Calculated properties

According to HSEsol, F on O's site next to Y on Zr's site in monoclinic ZrO2 [P21/c] (in its lowest form at each charge) (remark: not checked against measurements) has a relaxation volume (charge 0) of 6.3 Å³, a slope of the formation energy with tensile biaxial strain in the (001) plane (charge 0) of -96 meV/% and a slope of the formation energy with tensile strain under uniaxial stress along [100] (charge 0) of -41 meV/%.

According to r2SCAN meta-GGA, S(Ge)–In(Ge) in diamond-cubic Ge (global-minimum configuration found for each charge state) has a relaxation volume (charge 0) of 14.9 Å³, a slope of the formation energy with tensile biaxial strain in the (001) plane (charge 0) of -87 meV/%, a slope of the formation energy with tensile strain under uniaxial stress along [110] (charge 0, minimum over orientations) of -64 meV/% and a slope of the formation energy with tensile strain under uniaxial stress along [110] (charge 0, maximum over orientations) of -21 meV/%.

At the HSE06 hybrid DFT level, Al on Mg's site next to Ga on Mg's site in MgO [Fm-3m] (in its lowest form at each charge) (remark: the pair may not be bound; not checked against measurements) shows a relaxation volume (charge +2, Fermi level at the valence band top) of -2.5 Å³, a relaxation volume (charge +2, Fermi level at the conduction band bottom) of 18.2 Å³, a slope of the formation energy with tensile biaxial strain in the (001) plane (charge +2, Fermi level at the valence band top, minimum over orientations) of 31 meV/%, a slope of the formation energy with tensile biaxial strain in the (001) plane (charge +2, Fermi level at the valence band top, maximum over orientations) of 37 meV/%, a slope of the formation energy with tensile strain under uniaxial stress along [110] (charge +2, Fermi level at the valence band top, minimum over orientations) of 8 meV/% and a slope of the formation energy with tensile strain under uniaxial stress along [110] (charge +2, Fermi level at the valence band top, maximum over orientations) of 21 meV/%.

At the DD-r2SCAN level, O(i)–Hf(Si) in alpha-quartz SiO2 (global-minimum configuration found for each charge state) (remark: depends on the cell's size; not checked against measurements) shows a relaxation volume (charge -2, Fermi level at the valence band top) of 46.9 Å³, a relaxation volume (charge -2, Fermi level at the conduction band bottom) of 5.6 Å³, a slope of the formation energy with tensile biaxial strain in the (001) plane (charge -2, Fermi level at the valence band top) of -268 meV/%, a slope of the formation energy with tensile strain under uniaxial stress along [100] (charge -2, Fermi level at the valence band top, minimum over orientations) of -132 meV/% and a slope of the formation energy with tensile strain under uniaxial stress along [100] (charge -2, Fermi level at the valence band top, maximum over orientations) of -94 meV/%.

According to DD-r2SCAN, Ta(Sn)–N(O) in rutile SnO2 [#136] (global-minimum configuration found for each charge state) (remark: the pair may not be bound; not checked against measurements) has a relaxation volume (charge +1, Fermi level at the valence band top) of 1.3 Å³ and a relaxation volume (charge +1, Fermi level at the conduction band bottom) of 9.9 Å³.

At the HSEsol level, La on Hf's site next to P on Si's site in HfSiO4 [I41/amd] (in its lowest form at each charge) (remark: not checked against measurements) shows a relaxation volume (charge +1, Fermi level at the valence band top) of 14.0 Å³ and a relaxation volume (charge +1, Fermi level at the conduction band bottom) of 17.6 Å³.

At the r2SCAN meta-GGA level, Va(N)–Sn(Ga) in wurtzite GaN [#186] (global-minimum configuration found for each charge state) (remark: not checked against measurements) shows a relaxation volume (charge +2, Fermi level at the valence band top) of 7.3 Å³, a relaxation volume (charge +2, Fermi level at the conduction band bottom) of 18.7 Å³, a slope of the formation energy with tensile biaxial strain in the (001) plane (charge +2, Fermi level at the valence band top) of -176 meV/%, a slope of the formation energy with tensile strain under uniaxial stress along [100] (charge +2, Fermi level at the valence band top, minimum over orientations) of -84 meV/% and a slope of the formation energy with tensile strain under uniaxial stress along [100] (charge +2, Fermi level at the valence band top, maximum over orientations) of -47 meV/%.

At the r2SCAN meta-GGA level, H bound to the Si vacancy in WSi2 [#139] (H coordinated by 1 W and 4 Si) (remark: rough, from a coarse k-mesh) shows a relaxation volume of -1.5 Å³.